Calculated properties

bare Ru(0001), reacted Br2 (split into 2 × Br (on Ru)), coverage 0.99 per nm²; r2SCAN on r2SCAN+rVV10 geometries (remark: other products may be lower); work function with the adsorbate 4.79 eV